DFT results

bare Pt(111), F atom (bonded to Pt of the surface; one of 2 alike) of reacted NF3 (split into FN (on Pt) and 2 × F (on Pt)), coverage 0.94 per nm² | r²SCAN ΔSCF on r²SCAN+rVV10 geometries (remark: not checked against measurements; other products may be lower) | ΔBE(F 1s) vs. F bonded to N in NF$_3$(g) (adsorbate-free surface work function Φ added): -7.68 eV | F 1s BE shift, initial-state part (adsorbate-free surface WF added, reference: F bonded to N in gas-phase NF$_3$): -3.44 eV | F 1s BE shift due to final-state effects, referenced to F bound to N in NF$_3$ vapor (WF of the adsorbate-free surface added to the BE): -4.24 eV
clean (10$\bar{1}$0) surface of β-Si$_3$N$_4$, F atom (in F4W; bonded to W; one of 4 alike) of reacted WF6 (split into F4W (on N) and 2 × F (on Si)), adsorbate coverage of 0.76 per nm² | HSE06 ΔSCF on r²SCAN+rVV10 geometries (remark: not checked against measurements; other products may be lower; less sure, as electrons probably drifted into a level that the hole pulls down) | F 1s binding energy minus that of F bonded to W in gaseous WF$_6$: -2.69 eV
F-terminated monoclinic HfO$_2$(001) (7.6 bridging F/nm²), F atom (bonded to 2 Hf of the surface) of reacted F2 (split into 2 × F (on Hf)), adsorbate coverage of 0.95 per nm² | HSE06 ΔSCF on r²SCAN+rVV10 geometries (remark: not checked against measurements; one of several forms of this termination; the surface is metastable, as it has a lower form; other products may be lower) | F 1s core-level shift with respect to F bound to another F in gaseous F$_2$: -5.61 eV
wurtzite BeO (P63mc), B on Be's site next to F on O's site, charge 0, atom: F with 3 Be at 1.66 to 1.72 Å, part of the defect | HSE06 ΔSCF on r²SCAN geometries (remark: such values missed their lab check, which had only other elements) | F 1s XPS chemical shift vs. F on the O site (q = +1): -1.07 eV
hydroxyl-terminated α-Al$_2$O$_3$(0001) at a bridging OH coverage of 15.3 nm⁻², F atom (in C5HF6O2, which has no bond to the surface; bonded to C; one of 6 alike) of reacted hexafluoroacetylacetone (enol) (split into C5HF6O2 (with no bond to the surface) and H (on O)), adsorbate coverage of 0.73 per nm² | PBEsol ΔSCF on r²SCAN+rVV10 geometries (remark: not checked against measurements; other products may be lower) | F 1s chemical shift relative to F bonded to C in gas-phase Hhfac, mean over 6 alike atoms: -1.98 eV
bare (111)-oriented aluminum surface, F atom (bonded to 2 Al of the surface) of reacted NF3 (split into N (on Al) and 3 × F (on Al)), adsorbate coverage of 0.91 per nm² | r²SCAN ΔSCF on r²SCAN+rVV10 geometries (remark: not checked against measurements; other products may be lower) | ΔBE(F 1s) vs. F bonded to N in NF$_3$(g) (adsorbate-free surface work function Φ added): -4.70 eV | F 1s BE shift, initial-state part (adsorbate-free surface WF added, reference: F bonded to N in gas-phase NF$_3$): -1.83 eV | F 1s BE shift due to final-state effects, referenced to F bound to N in NF$_3$ vapor (WF of the adsorbate-free surface added to the BE): -2.87 eV
Si(110) surface with each outermost Si atom capped by one H atom, F atom (in C5H3F6O2; bonded to C; one of 6 alike) of reacted hexafluoroacetylacetone (enol) (turned into C5H3F6O2 (with H from the slab, on Si)), adsorbate coverage of 0.80 per nm² | PBEsol ΔSCF on r²SCAN+rVV10 geometries (remark: not checked against measurements; other products may be lower) | F 1s chemical shift relative to F bonded to C in gas-phase Hhfac, mean over 6 alike atoms: -1.49 eV
chlorinated rutile TiO2(110), with 2.6 terminal Cl and 2.6 bridging Cl per nm², F atom (bonded to Ti of the surface) of reacted F2 (split into 2 × F (on Ti)), coverage 0.87 per nm² | r²SCAN ΔSCF on r²SCAN+rVV10 geometries (remark: not checked against measurements; other products may be lower) | F 1s core-level shift with respect to F bound to another F in gaseous F$_2$: -6.31 eV | initial-state contribution to the F 1s core-level shift relative to F bonded to F in gas-phase F$_2$: -2.45 eV | final-state term of the F 1s CLS (ref. F bound to F in gas-phase F$_2$): -3.86 eV
(111) face of TiN with NH filling all positions of the missing next nitrogen layer, F atom (bonded to Ti of the surface; one of 2 alike) of reacted ClF3 (split into ClF2 (on Ti) and F (on Ti)), adsorbate coverage of 1.08 per nm² | r²SCAN ΔSCF on r²SCAN+rVV10 geometries (remark: not checked against measurements; an idealized termination; other products may be lower) | ΔE$_B$(F 1s) + Φ(adsorbate-free surface), relative to the average over 3 F bonded to Cl in gaseous ClF$_3$: -6.55 eV | initial-state part of the F 1s shift (relative to F bonded to Cl in gaseous ClF3, a mean over 3 such atoms, after adding the adsorbate-free surface's work function): -4.42 eV | final-state (screening) part of the F 1s shift (relative to F bonded to Cl in gaseous ClF3, a mean over 3 such atoms, after adding the adsorbate-free surface's work function): -2.13 eV
4H-silicon carbide, Si$_{\mathrm{C}}$-F$_{\mathrm{i}}$, 4H polytype, charge +3, on the C site with 4 Si at 1.89 Å, atom: F with 2 Si at 1.72 to 1.74 Å, part of the defect | PBEsol ΔSCF on r²SCAN geometries (remark: such values missed their lab check, which had only other elements) | F 1s XPS chemical shift vs. F on the C site (q = +1): 1.11 eV
clean AlN(10$\bar{1}$0) surface, F atom (bonded to C; F-C 1.33 Å) of intact adsorbed octafluorocyclobutane, adsorbate coverage of 1.08 per nm² | PBEsol ΔSCF on r²SCAN+rVV10 geometries (remark: not checked against measurements; less sure, as electrons probably drifted into a level that the hole pulls down) | F 1s binding energy minus that of F bonded to C in gaseous C$_4$F$_8$: -0.58 eV
bare β-Ga2O3(010), F atom (bonded to C; F-C 1.33 Å; one of 3 alike) of intact adsorbed hexafluoroacetylacetone (enol), coverage 0.73 per nm² | PBEsol ΔSCF on r²SCAN+rVV10 geometries (remark: not checked against measurements; the surface is metastable, as it has a lower form; at best metastable, as a reacted form is lower; a bond of the surface opens) | core-level F 1s binding-energy shift (relative to F bonded to C in gaseous Hhfac, F-C 1.35 Å): -0.65 eV
bare Cu(111), F atom (bonded to S; F-S 1.69 Å; one of 2 alike) of intact adsorbed SF4, coverage 1.14 per nm² | r²SCAN ΔSCF on r²SCAN+rVV10 geometries (remark: not checked against measurements) | E$_B$(F 1s) plus adsorbate-free surface work function, minus E$_B$ of F bonded to S in gaseous SF$_4$ (F–S 1.66 Å): -2.94 eV | initial-state part of the F 1s shift (relative to F bonded to S in gaseous SF4, F-S 1.66 Å, after adding the adsorbate-free surface's work function): 0.28 eV | final-state (screening) part of the F 1s shift (relative to F bonded to S in gaseous SF4, F-S 1.66 Å, after adding the adsorbate-free surface's work function): -3.22 eV
bare Ir(111), F atom (bonded to S; F-S 1.57 Å; one of 2 alike) of intact adsorbed SF4, coverage 0.98 per nm² | r²SCAN ΔSCF on r²SCAN+rVV10 geometries (remark: not checked against measurements; at best metastable, as a reacted form is lower) | E$_B$(F 1s) plus adsorbate-free surface work function, minus E$_B$ of F bonded to S in gaseous SF$_4$ (F–S 1.56 Å): -3.10 eV | initial-state part of the F 1s shift (relative to F bonded to S in gaseous SF4, F-S 1.56 Å, after adding the adsorbate-free surface's work function): 0.04 eV | final-state (screening) part of the F 1s shift (relative to F bonded to S in gaseous SF4, F-S 1.56 Å, after adding the adsorbate-free surface's work function): -3.14 eV
hydroxylated monoclinic ZrO$_2$ ($\bar{1}$11) facet with 4.5 μ-OH groups per nm², F atom (bonded to C; one of 7 alike) of intact adsorbed octafluorocyclobutane, adsorbate coverage of 0.75 per nm² | r²SCAN ΔSCF on r²SCAN+rVV10 geometries (remark: not checked against measurements) | F 1s binding energy minus that of F bonded to C in gaseous C$_4$F$_8$: -0.54 eV | initial-state component of the F 1s binding energy shift with respect to F bound to C in gaseous C$_4$F$_8$: 0.29 eV | F 1s core-level shift minus its initial-state part, relative to F bonded to C in gas-phase C$_4$F$_8$: -0.83 eV
clean Si$_{0.5}$Ge$_{0.5}$(100)-p(2×2) with buckled dimers, F atom (bonded to C; one of 6 alike) of intact adsorbed hexafluoroacetylacetone (enol), adsorbate coverage of 0.82 per nm² | r²SCAN ΔSCF on r²SCAN+rVV10 geometries (remark: not checked against measurements; one random arrangement of the alloy) | F 1s chemical shift relative to F bonded to C in gas-phase Hhfac, mean over 6 alike atoms: -1.56 eV | initial-state part of the F 1s shift (relative to F bonded to C in gaseous Hhfac, a mean over 6 such atoms): -0.34 eV | final-state (screening) part of the F 1s shift (relative to F bonded to C in gaseous Hhfac, a mean over 6 such atoms): -1.22 eV
Ru(0001) with 1 ML of H in fcc sites, F atom (bonded to C; one of 3 alike) of intact adsorbed CF3, adsorbate coverage of 0.99 per nm² | PBEsol ΔSCF on r²SCAN+rVV10 geometries (remark: not checked against measurements; at best metastable, as a reacted form is lower) | ΔBE(F 1s) vs. F bonded to H in HF(g) (adsorbate-free surface work function Φ added): -3.27 eV
α-cristobalite SiO$_2$ (101) with a trimethylsiloxy grafting density of 2.4 nm⁻² and a surface OH density of 2.4 nm⁻², F atom (in F3S; bonded to S; F-S 1.73 Å; one of 2 alike) of reacted SF4 (split into CH3F3S (with CH3 from the slab, with no bond to the surface) and F (on Si)), adsorbate coverage of 0.61 per nm² | PBEsol ΔSCF on r²SCAN+rVV10 geometries (remark: not checked against measurements; one of several forms of this termination; other products may be lower) | F 1s core-electron binding-energy shift relative to molecular SF$_4$ in the gas phase, F bound to S, mean over 4 atoms: -3.88 eV
bare (0001)-oriented cobalt surface, F atom (bonded to Hf; one of 2 alike) of intact adsorbed HfF4, adsorbate coverage of 1.19 per nm² | PBEsol ΔSCF on r²SCAN+rVV10 geometries (remark: not checked against measurements) | ΔBE(F 1s) vs. F bonded to Hf in HfF$_4$(g) (adsorbate-free surface work function Φ added): -3.00 eV